| compound | space group | system | method | remark | result |
|---|---|---|---|---|---|
| c-BN | - | zinc substituting for boron, charge 0, spin 1/2, about C3v symmetry, nucleus: N with 4 B at 1.55 to 1.57 Å, 5.36 Å from the atom with the most spin, mean of 3 alike | r2SCAN on HSE06 geometries | - | C_Q(¹⁴N) -0.27 MHz; local spin population from Voronoi analysis 0.015 electrons |
| cubic Y2O3 | Ia-3 | N on O's site next to a vacancy of Y, charge +1, spin 1/2, on the Y site with 6 O at a mean 2.28 Å, about C1 symmetry, nucleus: Y with 6 O at 2.22 to 2.43 Å, 3.62 Å from the atom with the most spin | DD-PBE0 on HSE06 geometries | the isotropic part lacks core polarization | isotropic hyperfine constant a of yttrium-89 1.25 MHz; anisotropic ⁸⁹Y hyperfine parameter b (A∥ = a + 2b) -0.07 MHz |
| orthorhombic SrBi₂Ta₂O₉ | No. 36 | indium substituting for tantalum, μ_i = μ_i(pure element) for every species | r2SCAN with HSE06 band edges | not checked against measurements | formation energy with the Fermi level at midgap 6.79 eV; thermodynamically stable charge state at E_F = E_VBM + E_g/2 -2 e |
| Si₃₂C₁₆O₄₈H₃₂ model of organosilicate glass (SiCOH) in which one bridge in four is CH₂ | - | reaction Si-O + H2S → Si-SH + H-O of one molecule with one Si-O bond, for the bond with the lowest-lying transition state identified | rev-vdW-DF2 on r2SCAN+rVV10 geometries | barely checked against measurements; the glass is a bond-switching model; probably about 0.2 eV too low, to judge by coupled cluster on molecules | E_a (from the molecule's lowest state next to the bond) 1.39 eV |
| W | No. 229 | [011̄]-oriented step edge, as found on vicinal surfaces inclined toward (111), on the (211) face, non-reconstructed (433) vicinal slab, 1 ML step height, 6.4 Å terrace width | r2SCAN+rVV10 on rescaled PBEsol geometries | such dipoles came out smaller than the few measured ones | step-induced dipole moment μ per edge repeat (μ > 0 lowers the work function) 0.172 D |
| a shorted capacitor of tetragonal (P4mm) BaTiO3 (001) on SrO-ended SrRuO3(001) and under Au(001) | - | 17 cation planes thick, ending in TiO2, cubic perovskite SrRuO3 and fcc Au strained to fit the film, abrupt single-domain model, polarized away from the top interface, planes counted from the interface that the polarization points away from | r2SCAN+rVV10 | not checked against measurements | out-of-plane polar displacement of cations relative to anions in cation layer 7 0.14 angstrom; out-of-plane polar displacement of cations relative to anions in cation layer 8 0.12 angstrom; out-of-plane polar displacement of cations relative to anions in cation layer 9 0.14 angstrom; out-of-plane polar displacement of cations relative to anions in cation layer 10 0.12 angstrom; out-of-plane polar displacement of cations relative to anions in cation layer 11 0.14 angstrom; out-of-plane polar displacement of cations relative to anions in cation layer 12 0.12 angstrom |
| amorphous Ga₂O₃ (a-Ga₂O₃) | - | O atom (bonded to 3 Ga; 3.06 Å from the defect) (the higher in coupling of 2 such) at an O vacancy with one H 3.0 Å away (charge -1; as H on metal; the missing O was bonded to 3 Ga; the metals nearest to the vacant site are Ga at 1.5 Å, Ga at 1.8 Å, Ga at 2.3 Å, Ga at 3.2 Å and Ga at 3.5 Å) | r2SCAN | such values missed their lab check; a learned potential made the glass; metals trap two of the electrons | C_Q(¹⁷O) 4.99 MHz; electric field gradient asymmetry parameter 0.38 |
| freestanding AlN thin film with (0001) orientation and 6 cation layers derived from the wurtzite structure (P63mc) | - | 2×2 surface unit cell, area 33 Å², 2 F⁻ added to the positively charged face and an equal number of H⁺ to the negatively charged face | r2SCAN on r2SCAN+rVV10 geometries | not checked against measurements; includes the effect of the field from its faces' net charge; the bare film is only metastable | reaction energy relative to the bare film per pair of charges added to the surfaces, with uptake of HF (negative if favorable) -6.329 eV |